Simulation summary

We ran DFT-PBE on rhombohedral Co-Ni-Al compound Co<sub>3</sub>NiAl<sub>4</sub> (R3, No. 146) (under uniaxial strain of -0.5% in the [11-20] direction) and found that its strain averaged over the two transverse directions is 0.164 %.

We ran DFT-PBEsol on TiTaNi2Si4 (P2/m) and found that its density of states N(E) averaged over approximately E<sub>F</sub> ± 0.2 eV is 0.528 states/eV per atom.

When Pd6GeSi2 (P-62m) is calculated with DFT (LDA), the density of states N(E) averaged over approximately E<sub>F</sub> ± 0.2 eV is 0.197 states/eV per atom.

We ran PET-OMat-S (machine-learned potential) on orthorhombic Hf-Ag compound Hf<sub>2</sub>Ag (Cmmm, No. 65) and found that its E<sub>f</sub> is 0.10 eV per atom.